When BeCuGaSe3 (space group Cc, no. 9) (+0.5% biaxial strain in the (001) plane) is calculated with HSE06 hybrid DFT, the longest distance from Be to its first shell of neighbours is 2.292 Å and the strain normal to the (001) plane is -0.378 %.
We ran DFT (PBEsol) on Li2BeSiTe4 (space group P1, no. 1) (+4.5% biaxial strain in the (001) plane) and found that its longest distance from Be to its first shell of neighbours is 2.451 Å and its strain normal to the (001) plane is -3.437 %.
We ran HSE06 hybrid DFT on Hg2Be3Se3Te2 (space group Cm, no. 8) (-1% uniaxial strain along [010]) and found that its longest distance from Be to its first shell of neighbours is 2.494 Å and its mean transverse strain is 0.250 %.